Computed values

the bimolecular gas-phase exchange SnCl4 + SiH2I2 → SnCl3I + SiH2ClI was studied in ωB97X-D3(BJ), where its activation entropy at 298 K and 1 bar (from separated reactants, singlet path) equals -165.8 J/(mol K) and its zero-point contribution to the activation enthalpy (from separated reactants, singlet path) equals 1.9 kJ/mol. dissociative electron capture by gaseous As(NH2)2 to form the As(NH2)⁻ anion and neutral NH2 was studied in ωB97M-V//ωB97X-D3(BJ) (remark: not checked against measurements), where its thermochemical threshold energy at 0 K equals 2.13 eV. Tetrakis(dimethylamido)hafnium adsorbed on amorphous InGaZnO4 surface bearing 6.9 OH groups per nm² (cell footprint 1.16 nm², gas pressure set to 10 Pa) was studied in transition-state theory on HSE06-D3(BJ)//r²SCAN+rVV10 (remark: not checked against measurements; a lower, reacted state exists; one patch of a glass that a learned potential made; the slab has a lower form), where its log10 of the equilibrium fractional coverage by the intact molecule, ignoring reactions (250 °C) equals 0.0. Within harmonic transition-state theory on RPBE//rev-vdW-DF2, splitting of chemisorbed SiIN(CH3)2 into adsorbed SiN(CH3)2 and an iodine adatom on Si-terminated WSi2(112) with the tetragonal structure is found to have a log10 of the forward rate constant in s⁻¹ (200 °C) of 11.7, a log10 of the forward rate constant in s⁻¹ (300 °C) of 11.8, a log10 of the forward rate constant in s⁻¹ (400 °C) of 11.9 and a log10 of the backward rate constant in s⁻¹ (300 °C, per site at unit coverages) of 8.7.